First-principles data

| formula | symmetry | theory | result |
|---|---|---|---|
| monoclinic NiICl | C2/m | r2SCAN+U+rVV10 shifted to the HSE06 gap | n (λ = 589 nm, E nearly ⊥ bc) 2.24; principal index of refraction at λ = 589 nm with vibration direction 4° from c 2.29; real part of the refractive index for E ∥ b at 589 nm 2.36 |
| hexagonal Li₃Sc₃SnGe₂ | P6̄2m | r2SCAN | EFG asymmetry parameter η at the Sn site 0.00; Vzz(Ge) -1.26 ×10²¹ V/m²; EFG asymmetry parameter η at the Ge site 0.00; magnitude of the Ge quadrupole coupling constant 5.97 MHz; highest Ge NQR frequency 0.995 MHz |
| cubic SrCaZnGe | F4̄3m | r2SCAN | nearest-neighbour Ca–Zn distance 3.24 Å; nearest-neighbour Sr–Ge distance 3.24 Å; nearest-neighbour Sr–Zn distance 3.24 Å |
| La2Pt4AsP3 | P-4m2 | r2SCAN | volume per atom 18.5 Å³/atom |
| rhombohedral Na₂Ag₃Cd | R3̄m | r2SCAN | volume per atom 21.5 Å³/atom |
| Na4BiIn3S8 | R-3m | r2SCAN | effective hole mass parallel to the ab plane 0.87 m₀; effective mass of holes in the c direction 7.1 m₀ |
| Y3RuCu2 | P4/mmm | r2SCAN | nearest-neighbour Y–Ru distance 2.94 Å; nearest-neighbour Y–Cu distance 2.99 Å |
| tetragonal CuAu₄Zn₃ | I4/mmm | r2SCAN | Vzz(Cu) 0.10 ×10²¹ V/m²; EFG asymmetry parameter η at the Cu site 0.00; magnitude of the Cu quadrupole coupling constant 0.519 MHz; highest Cu NQR frequency 0.260 MHz |